PET-OMat-S (machine-learned potential) run on tetragonal TiTa2Mo5 (I4/mmm, no. 139), neutral Ta vacancy defect (Vac_{Ta}), supercell size: 32 atoms, reference: pure elements finished: defect formation enthalpy ΔH_f = 4.28 eV
r²SCAN run on rhombohedral Ca2RuAgO6 (R3, no. 146), neutral Ru vacancy defect (Vac_{Ru}), supercell size: 40 atoms, reference: pure elements finished: defect formation enthalpy ΔH_f = 7.54 eV
PBEsol run on tetragonal BaPt2Zn2 (I4/mmm, no. 139), neutral Ba vacancy defect (Vac_{Ba}), supercell size: 25 atoms, reference: pure elements finished: defect formation enthalpy ΔH_f = 3.93 eV
r²SCAN run on monoclinic KTcCl3 (Cc, no. 9), neutral Cl self-interstitial (Cl_{i}), supercell size: 40 atoms, reference: pure elements finished: defect formation enthalpy ΔH_f = -0.56 eV